Simulation summary

Within r²SCAN-D4//ωB97M-V, the gas-phase reaction Fe(acac)3 + HF → FeF(acac)2 + Hacac (acac: acetylacetonato) (remark: not checked against measurements; a ground state's spin is unsure; the barrier from the reactants' complex may be much higher) is found to have a single-step enthalpy barrier at 298 K from separated reactants of 19.3 kJ/mol. Within PBE0-D3(BJ)//ωB97X-D3(BJ), the gas-phase protolysis IrCp(CO)2 + N2H4 → Ir(NH2NH)(CO)2 + CpH (remark: the same calculation in ωB97M-V missed its lab check on activation energies) is found to have a ΔH‡(298 K) relative to separated reactants on the singlet surface of 97.3 kJ/mol.